Calculated properties

[PBEsol ΔSCF on r2SCAN+rVV10 geometries] adsorbate-free β-Si3N4(0001), B atom (bonded to 4 H and B; 2.9 Å above the adsorbate-free surface's top heavy atom) of intact adsorbed B2H6, θ = 0.67 nm⁻² (remark: its lab check passed, but had no case like this; the surface is metastable, as it has a lower form; at best metastable, as a reacted form is lower): BE(B 1s) relative to E_vac of the surface prior to adsorption (single-line experimental calibration) = 196.15 eV
[PBEsol ΔSCF on r2SCAN+rVV10 geometries] TiN(111), with a full layer of NH in the places of the next N, B atom (bonded to 3 F, and to N of the surface) of intact adsorbed BF3, coverage 1.08 per nm² (remark: its lab check passed, but had no case like this; an idealized termination): binding energy of the B 1s photoemission line (zero at the Fermi level, calibrated using one measured line) = 193.19 eV
[PBEsol ΔSCF on r2SCAN+rVV10 geometries] OH-terminated anatase TiO2(001) (4.7 terminal OH nm⁻²), B atom (bonded to 3 F, and to O of the surface) of intact adsorbed BF3, θ = 0.78 nm⁻² (remark: its lab check passed, but had no case like this; the real surface's full reconstruction is left out): BE(B 1s) relative to E_vac of the surface prior to adsorption (single-line experimental calibration) = 199.12 eV
[r2SCAN ΔSCF] TiN(001)/m-ZrO2(010)/TiN(001) stack with 5.5 extra O atoms per nm², added B atom (bonded to 2 O at 1.35 Å and 1 N at 1.44 Å; 1.2 Å outside the electrode's outer plane) at interstitial B (1.2 Å outside the electrode's outer plane) in a stack (remark: atoms' shifts narrowly missed their lab check; one small model of the interface; includes a wider rearrangement of the stack; the oxide's binding energies are probably too high): B 1s CEBE (zero at E_F, scale calibrated to one measured line) = 191.40 eV
[HSE06 ΔSCF] SiO2 on Si(110), added B atom (bonded to 2 O at 1.36 Å and 1 Si at 2.07 Å; 1.0 Å into the amorphous SiO2 from the interface) at a Si dangling bond (backed by two O and one Si) with B in place of the Si (charge 0; 1.0 Å into the amorphous SiO2 from the interface) in a stack (remark: atoms' shifts narrowly missed their lab check; one small model of the interface): B 1s BE (vs. Si VBM, calibrated to one measured peak) = 191.04 eV